DFT results

PBEsol gives a neutral zinc-site vacancy (5-fold site) in Ba₂MgZn₃Ga₄ (P-4m2, No. 115) (30-atom host supercell) an electronic density of states near the Fermi level (within about 0.4 eV) of 0.554 states/eV per atom. MACE-MPA-0 (machine-learned potential) predicts that the (101) surface of RhPt4Al5 (P4/m) (11.3 Å film) has an E_surf of 1.45 J/m^2. PET-OMat-S (machine-learned potential) gives Ti₂Te₃ (C2/m, No. 12) a mean atomic volume of 24.9 Å^3/atom. r2SCAN predicts that Cr₃Ir (Immm, No. 71) has an electronic density of states near the Fermi level (within about 0.4 eV) of 1.046 states/eV per atom. r2SCAN+rVV10 predicts that Cu₂HgIn₂S₅ (Cm, No. 8) has a mean atomic volume of 21.8 Å^3/atom. r2SCAN+D4 predicts that BaLa2S4 (Cmcm) has a calculated largest gap near EF of 1.992 eV and a calculated energy gap between occupied and unoccupied states of 1.992 eV. r2SCAN+D3(BJ)+SOC gives AgHg₂InS₄ (Cm, No. 8) (remark: doubtful: the gap is so narrow that the bands may be crossed or inverted) a calculated VBM–CBM gap of 0.06 eV. LDA gives a neutral tellurium antisite on the zinc site (next to 3 Se and 1 Te) in Zn₂SeTe (R3m, No. 160) (28-atom cell, μi = μi(pure element)) (remark: doubtful: it includes the strain energy of another functional's geometry) a defect formation enthalpy ΔHf of 2.36 eV. HSE06 gives the (1 1 0) face of Co₄AgAl₅ (P4/mmm, No. 123) (thickness t = 8.0 Å) an electronic density of states near the Fermi level (within about 0.2 eV) of 0.292 states/eV per atom. r2SCAN+D3(BJ)-ATM gives the (0 1 0) face of Ag₂SiTe₃ (Cc, No. 9) (thickness t = 19.9 Å) a calculated smallest direct gap of 0.999 eV. PBEsol gives InAsO₄ (I4₁/amd, No. 141) a calculated largest gap near EF of 1.704 eV and a calculated energy gap between occupied and unoccupied states of 1.704 eV. RS-DDH predicts that a neutral lithium-site vacancy (site 1 of 2) in Cs₂Li₃GaO₄ (Ibam, No. 72) (40-atom host supercell) has a net spin magnetisation per cell of 1 Bohr magnetons and a largest on-site spin moment of 0.207 Bohr magnetons. r2SCAN+rVV10 predicts that an arsenic dopant on a silicon site in Ge₈SiC (Imm2, No. 44) (site fraction 1/5) has an electronic density of states near the Fermi level (within about 0.4 eV) of 0.107 states/eV per atom. HSE06 gives the (1 1 0) face of Nb₂Rh₃Zn (P4/mmm, No. 123) (thickness t = 4.1 Å) a calculated VBM–CBM gap of 0.00 eV. r2SCAN predicts that a neutral calcium antisite on the palladium site in CaPd₂O₄ (I4₁/a, No. 88) (28-atom host supercell) has an electronic density of states near the Fermi level (within about 0.4 eV) of 0.805 states/eV per atom. r2SCAN+D3(BJ) predicts that a sheet of Sn₂SSe₃ (Cm, No. 8) (1-layer) has a calculated VBM–CBM gap of 1.16 eV. r2SCAN predicts that AuCoS₂ (R-3m, No. 166) has an orientationally averaged effective hole mass (harmonic average) of 0.844 m_0. r2SCAN gives the (0 0 1) face of Rh₈Ni (I4/mmm, No. 139) (thickness t = 7.5 Å) an electronic density of states near the Fermi level (within about 0.2 eV) of 1.858 states/eV per atom. MS-PBEl gives a tin dopant on a gallium site (site 5 of 7) in Ga₇AlSb₈ (Cm, No. 8) (site fraction 1/21) (remark: doubtful: it includes the strain energy of another functional's geometry) a ΔE_sub of 0.72 eV. SevenNet-0 (machine-learned potential) predicts that Ca₂Pd₅PtAl₄ (Cmmm, No. 65) has a Debye temperature derived from elastic moduli of 298.1 K. LDA predicts that the (0 0 1) face of FePt₂ (I4₁/amd, No. 141) (thickness t = 11.5 Å) (remark: doubtful: it includes the strain energy of another functional's geometry) has an E_surf of 3.10 J/m^2. vdW-DF-cx gives Fe₂CoPd₃ (P4/mmm, No. 123) a magnetization M of 1.48 μB/atom. PBEsol predicts that Mg₅Pt₂ (C2/c, No. 15) has an E_f of -0.59 eV per atom. TM predicts that a tin dopant on an indium site (11-fold site) in PdIn₂ (C2/m, No. 12) (site fraction 1/24) has an electronic density of states near the Fermi level (within about 0.4 eV) of 0.371 states/eV per atom. PBEsol gives Zr2CoNiBi2 (P-4m2) a calculated VBM–CBM gap of 0.00 eV. MACE-MPA-0 (machine-learned potential) gives a neutral selenium-site vacancy in Zn₂SnSe₄ (I-42m, No. 121) (35-atom cell, μi = μi(pure element)) a defect formation enthalpy ΔHf of 1.57 eV. LDA predicts that the (001) surface of RuCoAl (Cmcm) (6.4 Å film) (remark: doubtful: it includes the strain energy of another functional's geometry) has an E_surf of 2.37 J/m^2. PBEsol predicts that a gallium dopant on a vanadium site in spinel Mg₂VO₄ (site fraction 1/4) has an electronic density of states near the Fermi level (within about 0.4 eV) of 0.277 states/eV per atom, a DOS spin polarization near EF of 92.99 %, a net spin magnetisation per cell of 2 Bohr magnetons and a largest on-site spin moment of 0.625 Bohr magnetons. LDA predicts that the (0 0 1) face of Ca₄O₃F₂ (C2/m, No. 12) (thickness t = 14.3 Å) (remark: doubtful: it includes the strain energy of another functional's geometry) has an E_surf of 0.49 J/m^2. r2SCAN gives Cd₂SnGePSb₃ (P1, No. 1) a density of 5.495 g/cm^3, an avg. NN distance rNN of 2.556 angstrom, a cell parameter a of 6.288 angstrom, a unit cell dimension b of 6.359 angstrom, a lattice parameter c of 7.538 angstrom and a mean separation ⟨d⟩ between tin and its 4 closest neighbors of 2.758 angstrom. MACE-MPA-0 (machine-learned potential) gives a neutral ruthenium-site vacancy in cubic Laves phase PuRu₂ (ruthenium-rich, 24 atoms/cell) a defect formation enthalpy ΔHf of 1.33 eV. PBEsol predicts that a silicon dopant on a gallium site in Zr₂Pt₂GaBi (I-42d, No. 122) (site fraction 1/4) has a calculated largest gap near EF of 0.935 eV and a calculated energy gap between occupied and unoccupied states of 0.000 eV.